Rh3Pt4Cu2 [P-3m1], wavelength: 633, thickness: 10 / DFT-PBEsol / lowest of the three principal plasma energies: 4.13 eV / reflectivity R(λ = 633 nm): 76 % / quasi-static Q$_{LSPR}$ (−ε$_1$/ε$_2$) at 633 nm: 0.95 / color coordinate L*: 89 / CIELAB a*: 0.00 / CIE 1976 colour parameter b*: 2
scandium(II) chloride [#164] / r2SCAN+rVV10 / lowest of the three principal plasma energies: 0.29 eV / solar-weighted absorptance of a planar surface: 53 % / quasi-static Q$_{LSPR}$ (−ε$_1$/ε$_2$) at 633 nm: 0.00 / reflectivity R(λ = 633 nm): 55 %
ZrSCl [P3m1] / DFT (r2SCAN) / lowest of the three principal plasma energies: 0.80 eV / solar-weighted absorptance of a planar surface: 65 % / quasi-static Q$_{LSPR}$ (−ε$_1$/ε$_2$) at 633 nm: 0.00 / reflectivity R(λ = 633 nm): 12 % / T$_{vis}$ (daylight, 10 nm thick film): 90 %
K$_3$H$_2$ [#164] / DFT (r2SCAN) / lowest of the three principal plasma energies: 0.14 eV / solar-weighted absorptance of a planar surface: 66 % / quasi-static Q$_{LSPR}$ (−ε$_1$/ε$_2$) at 633 nm: 0.00 / reflectivity R(λ = 633 nm): 13 % / T$_{vis}$ (daylight, 10 nm thick film): 71 %
Hf$_2$In$_3$CCl$_2$ [#164], wavelength: 633, thickness: 10 / r2SCAN+rVV10 / lowest of the three principal plasma energies: 0.33 eV / second-highest principal plasma energy divided by the highest: 1 / reflectivity R(λ = 633 nm): 75 % / quasi-static Q$_{LSPR}$ (−ε$_1$/ε$_2$) at 633 nm: 1.44 / color coordinate L*: 89 / CIELAB a*: 0.00
PdAgAl$_4$ [#123] / DFT (r2SCAN) / lowest of the three principal plasma energies: 7.77 eV / solar-weighted absorptance of a planar surface: 23 % / quasi-static Q$_{LSPR}$ (−ε$_1$/ε$_2$) at 633 nm: 3.09 / reflectivity R(λ = 633 nm): 83 % / T$_{vis}$ (daylight, 10 nm thick film): 63 %
PtBeSi [#62], wavelength: 633, thickness: 10 / DFT-PBE / lowest of the three principal plasma energies: 2.62 eV / reflectivity R(λ = 633 nm): 51 % / quasi-static Q$_{LSPR}$ (−ε$_1$/ε$_2$) at 633 nm: 0.00 / color coordinate L*: 76 / CIELAB a*: -1 / CIE 1976 colour parameter b*: 4
SrGa$_3$ [#63], wavelength: 633, thickness: 10 / r2SCAN+rVV10 / lowest of the three principal plasma energies: 2.13 eV / reflectivity R(λ = 633 nm): 58 % / quasi-static Q$_{LSPR}$ (−ε$_1$/ε$_2$) at 633 nm: 0.00 / color coordinate L*: 80 / CIELAB a*: -1 / CIE 1976 colour parameter b*: 3
BaSrPt [#216] / DFT (r2SCAN) / lowest of the three principal plasma energies: 1.96 eV / solar-weighted absorptance of a planar surface: 46 % / quasi-static Q$_{LSPR}$ (−ε$_1$/ε$_2$) at 633 nm: 1.22 / reflectivity R(λ = 633 nm): 68 % / T$_{vis}$ (daylight, 10 nm thick film): 67 % / reflectance difference between polarizations at 633 nm: 0 points
SrLa$_2$Cd$_2$H$_2$ [#139], wavelength: 633, thickness: 10 / DFT (r2SCAN) / lowest of the three principal plasma energies: 3.51 eV / reflectivity R(λ = 633 nm): 53 % / quasi-static Q$_{LSPR}$ (−ε$_1$/ε$_2$) at 633 nm: 0.20 / color coordinate L*: 77 / CIELAB a*: -2 / CIE 1976 colour parameter b*: 7
KCuTe$_2$ [#129], wavelength: 520, thickness: 10 / DFT (r2SCAN) / lowest of the three principal plasma energies: 0.18 eV / width of the transparency window above the lowest plasmon: 0.48 eV / reflectivity R(λ = 520 nm): 41 % / quasi-static Q$_{LSPR}$ (−ε$_1$/ε$_2$) at 520 nm: 0.00 / color coordinate L*: 76 / CIELAB a*: 11
InTa$_2$S$_4$ [#166], wavelength: 633, thickness: 10 / r2SCAN+rVV10 / lowest of the three principal plasma energies: 0.74 eV / reflectivity R(λ = 633 nm): 18 % / quasi-static Q$_{LSPR}$ (−ε$_1$/ε$_2$) at 633 nm: 0.00 / color coordinate L*: 55 / CIELAB a*: -2 / CIE 1976 colour parameter b*: -10
Pt$_3$Al$_5$Si [#15] / DFT (r2SCAN) / lowest of the three principal plasma energies: 5.65 eV / second-highest principal plasma energy divided by the highest: 0.96 / imaginary part of the interband dielectric function averaged over 800–2500 nm: 33.5
BaPtAs [#194] / DFT (r2SCAN) / lowest of the three principal plasma energies: 1.15 eV / solar-weighted absorptance of a planar surface: 51 % / quasi-static Q$_{LSPR}$ (−ε$_1$/ε$_2$) at 633 nm: 0.52 / reflectivity R(λ = 633 nm): 56 % / T$_{vis}$ (daylight, 10 nm thick film): 58 %
CaGaSi [#187], wavelength: 480, thickness: 10 / DFT (r2SCAN) / lowest of the three principal plasma energies: 3.55 eV / second-highest principal plasma energy divided by the highest: 1 / reflectivity R(λ = 480 nm): 48 % / quasi-static Q$_{LSPR}$ (−ε$_1$/ε$_2$) at 480 nm: 0.00 / color coordinate L*: 66 / CIELAB a*: -5
ScNb$_3$S$_8$ [#164] / DFT (r2SCAN) / lowest of the three principal plasma energies: 0.75 eV / solar-weighted absorptance of a planar surface: 65 % / T$_{vis}$ (daylight, 200 nm thick film): 0.0 %
K$_2$Au [#62] / DFT (r2SCAN) / lowest of the three principal plasma energies: 2.37 eV / solar-weighted absorptance of a planar surface: 55 % / quasi-static Q$_{LSPR}$ (−ε$_1$/ε$_2$) at 633 nm: 0.96 / reflectivity R(λ = 633 nm): 51 % / T$_{vis}$ (daylight, 10 nm thick film): 82 %
SrLaCu$_2$O$_6$ [#225], wavelength: 633, thickness: 10 / DFT (r2SCAN) / lowest of the three principal plasma energies: 4.67 eV / second-highest principal plasma energy divided by the highest: 1 / width of the transparency window above the lowest plasmon: 1.33 eV / reflectivity R(λ = 633 nm): 53 % / quasi-static Q$_{LSPR}$ (−ε$_1$/ε$_2$) at 633 nm: 0.60 / color coordinate L*: 78
Ti$_2$Au$_2$Al [#139], wavelength: 300, thickness: 10 / DFT-PBEsol / lowest of the three principal plasma energies: 2.54 eV / second-highest principal plasma energy divided by the highest: 1 / reflectivity R(λ = 300 nm): 51 % / quasi-static Q$_{LSPR}$ (−ε$_1$/ε$_2$) at 300 nm: 0.38 / color coordinate L*: 85 / CIELAB a*: 0.00
Pd$_3$C$_2$O$_2$ [#162], wavelength: 775, thickness: 10 / r2SCAN+rVV10 / lowest of the three principal plasma energies: 0.10 eV / second-highest principal plasma energy divided by the highest: 1 / reflectivity R(λ = 775 nm): 40 % / quasi-static Q$_{LSPR}$ (−ε$_1$/ε$_2$) at 775 nm: 0.00 / color coordinate L*: 69 / CIELAB a*: -2
Cr$_2$B$_3$ [#63], wavelength: 450, thickness: 10 / DFT-PBEsol / lowest of the three principal plasma energies: 3.01 eV / reflectivity R(λ = 450 nm): 48 % / quasi-static Q$_{LSPR}$ (−ε$_1$/ε$_2$) at 450 nm: 0.00 / color coordinate L*: 76 / CIELAB a*: 3 / CIE 1976 colour parameter b*: 1
BaCuGe [#194] / r2SCAN+rVV10 / lowest of the three principal plasma energies: 2.04 eV / solar-weighted absorptance of a planar surface: 45 % / quasi-static Q$_{LSPR}$ (−ε$_1$/ε$_2$) at 633 nm: 0.50 / reflectivity R(λ = 633 nm): 62 %
BaPtP [#194], wavelength: 633, thickness: 10 / DFT (r2SCAN) / lowest of the three principal plasma energies: 1.20 eV / width of the transparency window above the lowest plasmon: 0.00 eV / reflectivity R(λ = 633 nm): 56 % / quasi-static Q$_{LSPR}$ (−ε$_1$/ε$_2$) at 633 nm: 0.54 / color coordinate L*: 78 / CIELAB a*: -6
Sr6PdPt [Fm-3m], wavelength: 633, thickness: 10 / DFT-PBE / lowest of the three principal plasma energies: 1.71 eV / width of the transparency window above the lowest plasmon: 0.00 eV / reflectivity R(λ = 633 nm): 52 % / quasi-static Q$_{LSPR}$ (−ε$_1$/ε$_2$) at 633 nm: 0.52 / color coordinate L*: 80 / CIELAB a*: -9
NaNb$_2$S$_4$ [#10], wavelength: 633, thickness: 10 / DFT (r2SCAN) / lowest of the three principal plasma energies: 1.18 eV / reflectivity R(λ = 633 nm): 49 % / quasi-static Q$_{LSPR}$ (−ε$_1$/ε$_2$) at 633 nm: 0.39 / color coordinate L*: 66 / CIELAB a*: 9 / CIE 1976 colour parameter b*: 31
Na$_2$Ta$_3$O$_6$ [#182] / r2SCAN+rVV10 / lowest of the three principal plasma energies: 0.17 eV / solar-weighted absorptance of a planar surface: 80 % / quasi-static Q$_{LSPR}$ (−ε$_1$/ε$_2$) at 633 nm: 0.00 / reflectivity R(λ = 633 nm): 16 % / T$_{vis}$ (daylight, 10 nm thick film): 92 % / reflectance difference between polarizations at 633 nm: 5 points
Ba$_2$NbO$_4$ [#139] / r2SCAN+rVV10 / lowest of the three principal plasma energies: 0.51 eV / solar-weighted absorptance of a planar surface: 69 % / quasi-static Q$_{LSPR}$ (−ε$_1$/ε$_2$) at 633 nm: 0.00 / reflectivity R(λ = 633 nm): 5 % / T$_{vis}$ (daylight, 10 nm thick film): 96 %
Hf$_4$N$_5$ [#87], wavelength: 633, thickness: 10 / DFT-PBE / lowest of the three principal plasma energies: 3.56 eV / width of the transparency window above the lowest plasmon: 0.42 eV / reflectivity R(λ = 633 nm): 22 % / quasi-static Q$_{LSPR}$ (−ε$_1$/ε$_2$) at 633 nm: 0.00 / color coordinate L*: 60 / CIELAB a*: -7
LuMgPd$_2$ [#225], wavelength: 633, thickness: 10 / DFT-PBEsol / lowest of the three principal plasma energies: 6.78 eV / reflectivity R(λ = 633 nm): 54 % / quasi-static Q$_{LSPR}$ (−ε$_1$/ε$_2$) at 633 nm: 0.68 / color coordinate L*: 79 / CIELAB a*: -8 / CIE 1976 colour parameter b*: 23
LiAuSb [#216] / DFT (r2SCAN) / lowest of the three principal plasma energies: 6.34 eV / solar-weighted absorptance of a planar surface: 35 % / quasi-static Q$_{LSPR}$ (−ε$_1$/ε$_2$) at 300 nm: 0.00 / reflectivity R(λ = 300 nm): 37 % / T$_{vis}$ (daylight, 10 nm thick film): 74 %
K$_3$Cd$_{16}$ [#126], wavelength: 800, thickness: 10 / DFT (r2SCAN) / lowest of the three principal plasma energies: 5.35 eV / second-highest principal plasma energy divided by the highest: 0.81 / reflectivity R(λ = 800 nm): 64 % / quasi-static Q$_{LSPR}$ (−ε$_1$/ε$_2$) at 800 nm: 0.19 / color coordinate L*: 86 / CIELAB a*: -3
LiAuZn$_2$ [#225] / DFT (r2SCAN) / lowest of the three principal plasma energies: 8.96 eV / solar-weighted absorptance of a planar surface: 17 % / quasi-static Q$_{LSPR}$ (−ε$_1$/ε$_2$) at 633 nm: 3.93 / reflectivity R(λ = 633 nm): 89 % / T$_{vis}$ (daylight, 10 nm thick film): 49 %